Simulation summary

Formula	Space group	System	Functional	Remark	Result
hexagonal LaMgCu₂	P6₃/mmc, #194	-	DFT (r2SCAN)	-	highest mode slope 3.8 cm-1/GPa; highest mode Gruneisen parameter 0.78; least Gruneisen parameter of modes from 50 cm-1 0.1; bulk modulus 57 GPa
MoN	Pnma	-	DFT (r2SCAN)	has imaginary modes; without LO-TO splitting	highest zone-center phonon 648 cm-1
SrMnTeO6	P312	-	r²SCAN+U and HSE06	-	highest polar longitudinal frequency 729 cm-1
LiMnP3O9	P212121	-	r²SCAN+U and HSE06	-	highest polar longitudinal frequency 1309 cm-1
tetragonal Fe₂SeS	P4mm, #99	-	r²SCAN+rVV10	without LO-TO splitting	highest zone-center phonon 335 cm-1
ilmenite-type manganese metastannate	-	at 600 K	r²SCAN+U	-	lattice thermal conductivity (a) 4.4 W/(m K); lattice thermal conductivity (b) 4.4 W/(m K); lattice thermal conductivity (c) 3.2 W/(m K)
monoclinic CuTe₂Br	P2₁/c, #14	p-type carriers	HSE06+SOC	-	Seebeck coefficient at 600 K (doping 1e+18 per cm³) 704 μV/K; Seebeck coefficient at 600 K (doping 1e+19 per cm³) 506 μV/K; Seebeck coefficient at 600 K (doping 1e+20 per cm³) 310 μV/K; Seebeck coefficient at 600 K (doping 1e+21 per cm³) 130 μV/K
apatite-type barium bromophosphate	-	at 300 K	DFT (r2SCAN)	-	median free path (heat carriers) 17 nm; median speed (heat carriers) 2.3 km/s; median lifetime (heat carriers) 7.7 ps